{"formula": "rhombohedral InGaAsSb", "sg": "R3m, No. 160", "case": "(11-20) face, 4.4 Å film", "xc": "PBE", "E_surf [J m⁻²]": 0.35}
{"formula": "CoNiSi4", "sg": "Pmmn", "case": "(100) surface, 3.8 Å film", "xc": "PBEsol", "E_surf [J m⁻²]": 1.74}
{"formula": "tetragonal Mg2CdZnO4", "sg": "P4mm, No. 99", "case": "(1 1 0) face, 8.8 Å film", "xc": "MACE-MPA-0 (machine-learned potential)", "E_surf [J m⁻²]": 0.54}
{"formula": "delta-AuSn", "sg": "P63/mmc, No. 194", "case": "(10-10) face, 7.5 Å film", "xc": "PBE", "E_surf [J m⁻²]": 0.67}
{"formula": "beta-Lu2Si2O7", "case": "(1 1 0) face, 15.9 Å film", "xc": "PBE", "remark": "doubtful: it includes the strain energy of another functional's geometry", "E_surf [J m⁻²]": 0.91}
{"formula": "Ba2P", "sg": "R-3m", "case": "(10-11) surface, 11.7 Å film", "xc": "PBEsol", "E_surf [J m⁻²]": 0.39}
{"formula": "orthorhombic CuNi3Sn2", "sg": "Immm, No. 71", "case": "(0 0 1) face, 19.1 Å film", "xc": "PBE", "E_surf [J m⁻²]": 0.79}
{"formula": "tetragonal BaFe2As2", "case": "(1 0 0) face, 4.0 Å film", "xc": "MACE-MPA-0 (machine-learned potential)", "E_surf [J m⁻²]": 0.93}
{"formula": "WZ AlAs", "case": "(10-10) face, 17.4 Å film", "xc": "SCAN", "remark": "doubtful: it includes the strain energy of another functional's geometry", "E_surf [J m⁻²]": 0.79}
{"formula": "trigonal BeZnO2", "sg": "P3m1, No. 156", "case": "(11-20) face, 7.4 Å film", "xc": "LDA", "E_surf [J m⁻²]": 1.22}
{"formula": "orthorhombic TiO2", "sg": "Pnma, No. 62", "case": "(0 1 0) face, 7.5 Å film", "xc": "Buckingham (force field)", "E_surf [J m⁻²]": 0.89, "measured": "TiO2 (rutile, P42/mnm): mean surface energy = 2.2 J/m² (calorimetry)"}
{"formula": "PbSiGe2", "sg": "Cm", "case": "(010) surface, 10.5 Å film", "xc": "PET-OMAD-S (machine-learned potential)", "E_surf [J m⁻²]": 0.78}
{"formula": "rhombohedral NaSbSSe", "sg": "R3m, No. 160", "case": "(11-20) face, 10.2 Å film", "xc": "PBE", "E_surf [J m⁻²]": 0.33}
{"formula": "hexagonal GdZnSi", "sg": "P-6m2, No. 187", "case": "(11-20) face, 6.1 Å film", "xc": "PET-OMat-S (machine-learned potential)", "E_surf [J m⁻²]": 1.38}
{"formula": "strontiofluorite (SrF2)", "case": "(1 1 1) face, 6.8 Å film", "xc": "PET-OMat-S (machine-learned potential)", "E_surf [J m⁻²]": 0.35, "measured": "surface energy = 0.356 J/m² (single crystal, (111) face, cleavage)"}
{"formula": "L12 Pd3Au", "case": "(1 1 1) face, 9.1 Å film", "xc": "PBE", "remark": "doubtful: it includes the strain energy of another functional's geometry", "E_surf [J m⁻²]": 1.14}